First-principles data

Calculations on RhPd6Au (P4/mmm) with r²SCAN yield an interband ε2 (3 eV) of 10 and an interband ε2 (5 eV) of 4.7. With r²SCAN, we obtain for the strontium palladium gallium antimonide Sr2Pd4Ga3Sb (P-4m2) an interband ε2 (3 eV) of 5.7 and an interband ε2 (5 eV) of 6.4. Calculations on intermetallic Ti3Mn2Co (P4/mmm) with r²SCAN yield an interband ε2 (0.5 eV) of 48, an interband ε2 (0.75 eV) of 36, an interband ε2 (1 eV) of 30, an interband ε2 (1.25 eV) of 28, an interband ε2 (1.5 eV) of 25 and an interband ε2 (2 eV) of 24. Calculations on intermetallic Ca6Ir5Al7 (P6_3/mcm) with r²SCAN yield an interband ε2 (0.5 eV) of 75, an interband ε2 (0.75 eV) of 44, an interband ε2 (1 eV) of 28, an interband ε2 (1.25 eV) of 18, an interband ε2 (1.5 eV) of 16 and an interband ε2 (2 eV) of 15. Calculations on intermetallic NiIrZn (I4mm) with r²SCAN yield an interband ε2 (3 eV) of 13 and an interband ε2 (5 eV) of 6.3. With r²SCAN, we obtain for Ca4IrPt (C2/c) an interband ε2 (0.5 eV) of 48, an interband ε2 (0.75 eV) of 33, an interband ε2 (1 eV) of 30, an interband ε2 (1.25 eV) of 23, an interband ε2 (1.5 eV) of 18 and an interband ε2 (2 eV) of 12. With r2SCAN+rVV10, we obtain for BaLaIr (R-3m) an interband ε2 (0.5 eV) of 36, an interband ε2 (0.75 eV) of 25, an interband ε2 (1 eV) of 20, an interband ε2 (1.25 eV) of 18, an interband ε2 (1.5 eV) of 16 and an interband ε2 (2 eV) of 8.5. Calculations on intermetallic CaY5Ag6 (Cmmm) with r²SCAN yield an interband ε2 (3 eV) of 5.4 and an interband ε2 (5 eV) of 4.9. With r²SCAN, we obtain for intermetallic Y3NiIr (C2/m) an interband ε2 (0.5 eV) of 73, an interband ε2 (0.75 eV) of 49, an interband ε2 (1 eV) of 32, an interband ε2 (1.25 eV) of 25, an interband ε2 (1.5 eV) of 22 and an interband ε2 (2 eV) of 18. With r²SCAN, we obtain for the iron arsenide Fe5As (Cmmm) an interband ε2 (3 eV) of 14 and an interband ε2 (5 eV) of 7.2. With r²SCAN, we obtain for the lithium iridium silicide Li2IrSi3 (P6_3/mmc) an interband ε2 (3 eV) of 19 and an interband ε2 (5 eV) of 10. With r²SCAN, we obtain for intermetallic ScNiCuGa (F-43m) an interband ε2 (3 eV) of 8.7 and an interband ε2 (5 eV) of 9.7. With r²SCAN, we obtain for LaAgZn2 (Fm-3m) an interband ε2 (3 eV) of 8.3 and an interband ε2 (5 eV) of 6.8. With r²SCAN, we obtain for intermetallic Y3MgCu8 (R3m) an interband ε2 (3 eV) of 11 and an interband ε2 (5 eV) of 6.4. Calculations on intermetallic CuZn2Ga (Cmcm) with r²SCAN yield an interband ε2 (0.5 eV) of 21, an interband ε2 (0.75 eV) of 31, an interband ε2 (1 eV) of 26, an interband ε2 (1.25 eV) of 39, an interband ε2 (1.5 eV) of 38 and an interband ε2 (2 eV) of 50. With r2SCAN+rVV10, we obtain for Zr2PTe2 (R-3m) an interband ε2 (3 eV) of 15 and an interband ε2 (5 eV) of 6.8. With r²SCAN, we obtain for ScMg2Sn2 (Cmcm) an interband ε2 (3 eV) of 16 and an interband ε2 (5 eV) of 4.9. With r²SCAN, we obtain for La2Ag2In3 (Cmcm) an interband ε2 (0.5 eV) of 65, an interband ε2 (0.75 eV) of 34, an interband ε2 (1 eV) of 20, an interband ε2 (1.25 eV) of 20, an interband ε2 (1.5 eV) of 24 and an interband ε2 (2 eV) of 19. With r²SCAN, we obtain for Sc3RuPt2Ge3 (Amm2) an interband ε2 (3 eV) of 15 and an interband ε2 (5 eV) of 10. With r²SCAN, we obtain for CaCr4C4 (I4/m) an interband ε2 (0.5 eV) of 49, an interband ε2 (0.75 eV) of 37, an interband ε2 (1 eV) of 28, an interband ε2 (1.25 eV) of 24, an interband ε2 (1.5 eV) of 24 and an interband ε2 (2 eV) of 17. Calculations on Sc6CO2N2 (C2/m) with r²SCAN yield an interband ε2 (3 eV) of 5.6 and an interband ε2 (5 eV) of 5.7. Calculations on the calcium hafnium zinc antimonide CaHfZnSb3 (P2_1/m) with r2SCAN+rVV10 yield an interband ε2 (0.5 eV) of 20, an interband ε2 (0.75 eV) of 12, an interband ε2 (1 eV) of 15, an interband ε2 (1.25 eV) of 16, an interband ε2 (1.5 eV) of 13 and an interband ε2 (2 eV) of 13. Calculations on Hf3NiAu2Al3 (P-62m) with r²SCAN yield an interband ε2 (3 eV) of 14 and an interband ε2 (5 eV) of 10. Calculations on Mg3AuIn (C2/m) with r²SCAN yield an interband ε2 (0.5 eV) of 89, an interband ε2 (0.75 eV) of 48, an interband ε2 (1 eV) of 33, an interband ε2 (1.25 eV) of 26, an interband ε2 (1.5 eV) of 24 and an interband ε2 (2 eV) of 27. With r²SCAN, we obtain for Zr2PdZn2 (P4/mbm) an interband ε2 (0.5 eV) of 52, an interband ε2 (0.75 eV) of 48, an interband ε2 (1 eV) of 29, an interband ε2 (1.25 eV) of 25, an interband ε2 (1.5 eV) of 24 and an interband ε2 (2 eV) of 20. Calculations on intermetallic CsPd2Bi (Pmmn) with r2SCAN+rVV10 yield an interband ε2 (0.5 eV) of 8.9, an interband ε2 (0.75 eV) of 8.6, an interband ε2 (1 eV) of 8.5, an interband ε2 (1.25 eV) of 6.1, an interband ε2 (1.5 eV) of 4.2 and an interband ε2 (2 eV) of 5.6. Calculations on intermetallic MgPd2 (Pnma) with r²SCAN yield an interband ε2 (3 eV) of 9.1 and an interband ε2 (5 eV) of 5.0. Calculations on the rhodium antimonide Rh3Sb (Pm-3m) with r²SCAN yield an interband ε2 (3 eV) of 19 and an interband ε2 (5 eV) of 9.7. Calculations on intermetallic TaNb14Mo (P4/mmm) with r²SCAN yield an interband ε2 (0.5 eV) of 29, an interband ε2 (0.75 eV) of 10, an interband ε2 (1 eV) of 9.0, an interband ε2 (1.25 eV) of 12, an interband ε2 (1.5 eV) of 15 and an interband ε2 (2 eV) of 19. With r2SCAN+rVV10, we obtain for Ca2Sc2Bi2As (I4/mmm) an interband ε2 (3 eV) of 13 and an interband ε2 (5 eV) of 5.8. With r2SCAN+rVV10, we obtain for intermetallic CdSnBi2 (Fm-3m) an interband ε2 (0.5 eV) of 41, an interband ε2 (0.75 eV) of 60, an interband ε2 (1 eV) of 61, an interband ε2 (1.25 eV) of 35, an interband ε2 (1.5 eV) of 27 and an interband ε2 (2 eV) of 48. With r²SCAN, we obtain for the scandium germanide ScGe (Pnma) an interband ε2 (0.5 eV) of 16, an interband ε2 (0.75 eV) of 29, an interband ε2 (1 eV) of 31, an interband ε2 (1.25 eV) of 16, an interband ε2 (1.5 eV) of 13 and an interband ε2 (2 eV) of 14.